Computed values

| crystal | system | theory | number of vacant S sites left | number of vacant W sites left | number of atoms left out of place (interstitial, shifted or on another element's site) | number of atoms that took a like atom's site | final distance of the struck atom from its site [Å] |
|---|---|---|---|---|---|---|---|
| tungsten sulfide (WS₂) | S primary knock-on atom (PKA), 2H, bonded to 3 W, 150-atom periodic cell, 0 K, lattice optimised with r2SCAN+rVV10, four-index PKA direction [-1 0.04 0.96 0.42], 4° from the closest bond, path 0.2 Å from the W atom lying 2.4 Å ahead, ER = 17.2 eV (single run) | r²SCAN molecular dynamics | 1 | 0.00 | 1 | 0.00 | 5.2 |